SrCoC<sub>2</sub>O<sub>6</sub> (1-11) (P-1), outermost layer O, subsurface O and SrCoC<sub>2</sub>O<sub>2</sub>, from the bulk band edges by r²SCAN+U => ionization energy 5.77 eV
Ga<sub>2</sub>SbP (101) (I-42d), outermost layer half a plane of Sb, subsurface Ga, from the bulk band edges by r²SCAN => ionization energy 4.69 eV
6H-perovskite Ru<sub>2</sub>BiBa<sub>3</sub>O<sub>9</sub> (001), outermost layer half a plane of Bi, subsurface O, from the bulk band edges by HSE06 => ionization energy 4.13 eV
VF4 (P21/c), (100) surface, ending in F over F and V, from the bulk band edges by r²SCAN+U+rVV10 => ionization energy 8.99 eV
C<sub>10</sub>H<sub>12</sub>Br<sub>10</sub>S<sub>8</sub> (001) (P-1), outermost layer H, subsurface H and C, from the bulk band edges by r²SCAN+rVV10 => ionization energy 5.11 eV
GaVO3 (P63/mmc), (0001) surface, ending in half a plane of GaO over O, from the bulk band edges by HSE06 => ionization energy 6.39 eV
Al<sub>4</sub>CaO<sub>7</sub> (100) (C2/c), outermost layer O, subsurface Al, from the bulk band edges by HSE06 => ionization energy 7.63 eV
C<sub>14</sub>H<sub>12</sub>Br<sub>2</sub>N<sub>2</sub>Pb (20-1) (C2/c), outermost layer Br (out of HBr), subsurface H, H, H (out of HBr), PbC<sub>14</sub>N<sub>2</sub>H<sub>6</sub>, HBr, H, H, H, H, HBr and PbC<sub>14</sub>N<sub>2</sub>H<sub>6</sub>, from the bulk band edges by HSE06 => ionization energy 6.74 eV
SnCdCu<sub>2</sub>SeS<sub>3</sub> (010) (Cm), outermost layer half a plane of CuS, subsurface CdSnSeS, from the bulk band edges by HSE06 => ionization energy 6.18 eV
Ba8Sb4H2O (I4/mmm), (101) surface, ending in half a plane of BaO over Ba, from the bulk band edges by r²SCAN+rVV10 => ionization energy 2.49 eV
MoCaO<sub>3</sub> (001) (P2<sub>1</sub>/c), outermost layer 2 O, subsurface Ca, from the bulk band edges by HSE06 => ionization energy 4.71 eV
C<sub>10</sub>H<sub>12</sub>FeN<sub>6</sub>O<sub>2</sub>PdS<sub>4</sub> (110) (P-1), outermost layer H, subsurface C, H, HN, C, half a plane of H, C, H, C, HN and C, from the bulk band edges by HSE06 => ionization energy 4.73 eV
AlAuMg<sub>2</sub>Se<sub>4</sub> (001) (I-42m), outermost layer half a plane of Mg, subsurface 2 Se, from the bulk band edges by r²SCAN+rVV10 => ionization energy 6.64 eV
NASICON-type SrZr<sub>4</sub>P<sub>6</sub>O<sub>24</sub> (0001), outermost layer Zr, subsurface 3 O, from the bulk band edges by HSE06 => ionization energy 9.51 eV
CoK<sub>2</sub>Cl<sub>4</sub> (010) (P2<sub>1</sub>/c), outermost layer Cl, subsurface KCl, from the bulk band edges by HSE06 => ionization energy 7.58 eV
2H-GaAgO<sub>2</sub> (21-30), outermost layer AgO<sub>2</sub>, subsurface 2 Ga, from the bulk band edges by r²SCAN => ionization energy 5.48 eV
orthorhombic Ta<sub>2</sub>CaO<sub>6</sub> (100), outermost layer 2 O, subsurface Ca, from the bulk band edges by r²SCAN => ionization energy 7.63 eV
Ba2Al2S5 (C2/c), (010) surface, ending in S over 2 S, from the bulk band edges by r²SCAN+rVV10 => ionization energy 5.97 eV
Na<sub>2</sub>KBN<sub>2</sub> (110) (I4/mmm), outermost layer half a plane of Na, subsurface KBN<sub>2</sub>, from the bulk band edges by r²SCAN => ionization energy 1.89 eV
GeAs<sub>4</sub>Se<sub>7</sub> (10-12) (P-3m1), outermost layer half a plane of GeSe, subsurface AsSe, from the bulk band edges by r²SCAN+rVV10 => ionization energy 5.11 eV
Na3GaS3 (P21/c), (100) surface, ending in S over Na, from the bulk band edges by HSE06 => ionization energy 5.86 eV
NiBF<sub>5</sub> (100) (C2/c), outermost layer F, subsurface NiBF<sub>3</sub>, from the bulk band edges by r²SCAN+U => ionization energy 8.46 eV
Sr(NO<sub>2</sub>)<sub>2</sub>·H<sub>2</sub>O (100) (P2<sub>1</sub>), outermost layer 2 O (out of O<sub>2</sub>H), subsurface 2 N (out of N<sub>2</sub>O), O (out of N<sub>2</sub>O), N, H (out of O<sub>2</sub>H) and 2 O, from the bulk band edges by r²SCAN => ionization energy 7.38 eV
Mo<sub>2</sub>NCl<sub>7</sub> (10-1) (P-1), outermost layer half a plane of N, subsurface 2 Cl, 2 Cl, MoCl<sub>2</sub>, Mo, 2 Cl, Mo, MoCl<sub>2</sub>, 2 Cl, 2 Cl, 2 N, 2 Cl, 2 Cl, MoCl<sub>2</sub> and Mo, from the bulk band edges by HSE06 => ionization energy 7.48 eV